DFT results

[HSE06] m-zirconia, Au on the Zr site, charge 0, spin 1/2, about C1 symmetry, nucleus: Zr with 7 O at 2.06 to 2.25 Å, 4.77 Å from the atom with the most spin (remark: this charge is never the stable one): quadrupolar coupling constant of ⁹¹Zr = -32.1 MHz, nuclear quadrupole coupling asymmetry η = 0.19, site spin magnetisation (Voronoi-cell integration) = 0.001 electrons, d contribution to the site's PAW-sphere spin magnetisation = 0.001 electrons